Computed values

| formula | theory | remark | reaction threshold energy from thermochemistry at 0 K [eV] |
|---|---|---|---|
| gas-phase dissociative ionization e⁻ + GeMe3(NiPr2) → GeMe3 + NiPr2⁺ (rearranged) + 2 e⁻ | ωB97M-V//ωB97X-D3(BJ) | not checked against measurements | 7.73 |